monoclinic ordered Si₃.₅Ge₀.₅C₃ in Cm, #8, at 2 GPa | GFN1-xTB (tight binding) | average volume per atom 12.8 A^3/atom
alpha-ZnCl₂ | r2SCAN | computed VBM–CBM gap 4.71 eV